Computed values

When the gas-phase dissociation Ta(NtBu)(NEt2)2⁻ → Ta(NtBu)(NEt2) + NEt2⁻ is calculated with ωB97M-V//ωB97X-D3(BJ) (remark: not checked against measurements), the 0 K dissociation energy is 3.80 eV.
When LuAu<sub>3</sub>Al<sub>7</sub> (space group #167) (r2SCAN-relaxed structure) is calculated with PBEsol, the product of bulk resistivity and electron mean free path for current along a, with constant mean free path is 21.8 ×10⁻¹⁶ Ω m², the ρ₀λ product along c (constant mean free path approximation) is 47.8 ×10⁻¹⁶ Ω m² and the constant-mean-free-path ρλ (harmonic mean over the three principal axes) is 26.6 ×10⁻¹⁶ Ω m².
We ran r2SCAN on an O atom (bonded to 1 In, 1 Ga and 1 Zn; 3.03 Å from the defect) at an O vacancy (charge +2; the missing O was bonded to 2 In and 1 Ga; nearest metals In at 2.2 Å, Ga at 2.9 Å, Zn at 3.2 Å, In at 3.4 Å and Ga at 3.8 Å) in amorphous phase of In-Ga-Zn-O with 2:1:1 cation stoichiometry (remark: such values missed their lab check; a learned potential made the glass) and found that its ¹⁷O NMR quadrupolar coupling parameter C_Q is -4.05 MHz and its η (EFG) is 0.46.
When the reaction Ru(EtCp)(dmpd)* + O* → Ru(dmpd)* + cyclo[C(CH2CH3)(O)CHCHCHCH]* on Ru(0001) (dmpd: 2,4-dimethylpentadienyl) is calculated with harmonic transition-state theory on RPBE//rev-vdW-DF2 (remark: an adsorbed state has a lower form, perhaps behind a barrier; a lower path, on which other bonds change too, may exist; a lower minimum lies just before the saddle; only an estimate, as no saddle converged), the log10(k<sub>f</sub>/s⁻¹) at 200 °C, per site at unit coverages is -15.2, the log10(k<sub>f</sub>/s⁻¹) at 300 °C, per site at unit coverages is -10.0 and the log10(k<sub>f</sub>/s⁻¹) at 400 °C, per site at unit coverages is -6.4.
We ran LAK on r2SCAN geometries on a Ga atom (bonded to 5 O at 1.83 to 2.08 Å) in am-InGaZnO<sub>4</sub> (defect-free, melt-quenched sample 4) (remark: such values missed their lab check; a learned potential made the glass) and found that its ⁷¹Ga NMR quadrupolar coupling parameter C_Q is 15.5 MHz.
We ran r2SCAN ΔSCF on a C interstitial defect in β-silicon nitride (charge +2, atom: N with 1 C at 1.39 Å and 3 Si at 1.85 to 1.96 Å, 1.4 Å from the defect) (remark: such values missed their lab check) and found that its N 1s core-level shift relative to the same site in the perfect crystal is 3.44 eV, its ΔE<sub>B</sub>(N 1s) relative to the perfect-crystal N site average is 3.13 eV, its initial-state component of the nitrogen 1s XPS chemical shift, referenced to the same crystallographic site in the defect-free host is 3.79 eV and its final-state term of the N 1s CLS (referenced to the equivalent site in the defect-free bulk) is -0.35 eV.
When Hf(NH)F on the Hf/N-terminated (100) surface of HfN is calculated with r2SCAN+rVV10//rev-vdW-DF2 (remark: the same calculation in rev-vdW-DF2 missed its lab check), the formation energy (reference phases: Hf(s), HF(g), NH<sub>3</sub>(g), H<sub>2</sub>(g)) is -3.62 eV.
When an O atom (bonded to 1 In and 2 Ga at 1.80 to 2.06 Å) in amorphous In-Ga oxide (In:Ga = 1:1) (defect-free, quenched sample 4) is calculated with r2SCAN (remark: such values missed their lab check; a learned potential made the glass), the ¹⁷O NMR quadrupolar coupling parameter C_Q is 5.12 MHz and the η (EFG) is 0.29.